* AgP<sub>3</sub>Se<sub>6</sub> (001) surface [C2]: r2SCAN+D4 ionization potential (IP) 5.51 eV
* CuMgInTe<sub>3</sub> (110) surface [I-42d]: r2SCAN+rVV10 ionization potential (IP) 5.12 eV
* SrBi<sub>4</sub>O<sub>8</sub> (10-1) surface [P-1]: r²SCAN ionization potential (IP) 4.67 eV
* Tl<sub>2</sub>ThTe<sub>3</sub> (001) surface [P2<sub>1</sub>/m]: r2SCAN+rVV10 ionization potential (IP) 4.61 eV
* t-LaVO<sub>4</sub> (100) surface: r²SCAN ionization potential (IP) 7.24 eV
* Ba<sub>24</sub>Sr<sub>11</sub>CaO<sub>36</sub> (110) surface [Pmm2]: r²SCAN ionization potential (IP) 3.19 eV
* MgMnO<sub>3</sub> ilmenite (0001) surface: r²SCAN ionization potential (IP) 5.60 eV
* Be<sub>2</sub>TeSe (102) surface [I-42d]: r2SCAN+rVV10 ionization potential (IP) 5.83 eV
* Y2ScN3 [P-3m1], (10-12) surface: r²SCAN ionization potential (IP) 3.36 eV
* K2ZnSiTe4 [I-42m], (110) surface: r2SCAN+rVV10 ionization potential (IP) 3.25 eV
* Mg<sub>2</sub>HgZn<sub>2</sub>Se<sub>5</sub> (30-2) surface [C2]: r2SCAN+rVV10 ionization potential (IP) 6.09 eV
* Ge (100) surface: r²SCAN ionization potential (IP) 4.75 eV; vs expt.: Ge (Fd-3m): ionisation energy = 4.9 eV (photoemission threshold)